reaction Ir(MeCp)(chd)* → Ir(MeCp)* + chd* on Ir(211) precovered with 7.7 O per nm², 1.82 nm² cell, chd: 1,3-cyclohexadiene
functional: harmonic transition-state theory on r2SCAN+rVV10//rev-vdW-DF2
remark: the same calculation in rev-vdW-DF2 missed its lab check on clean surfaces' barriers; an adsorbate's ring lies on the surface, and has nearly left its metal; an adsorbed state may be short-lived; the barrier may be far too high, as the path may not begin at the reactant's lowest pose; DFT didn't follow the whole path; may be too fast, as any rise to the separated fragments isn't counted
log10 k_fwd (s⁻¹) at 200 °C: 0.8
log10 k_fwd (s⁻¹) at 300 °C: 3.1
log10 k_fwd (s⁻¹) at 400 °C: 4.8